DFT results

## Ag4Hg2Si2Te5Se3 in P1
HSE06 results
remark: doubtful: it includes the strain energy of another functional's geometry
mixing enthalpy with respect to Pmn21 Ag2HgSiTe4 and Pmn21 Ag2HgSiSe4: 7.909 meV/atom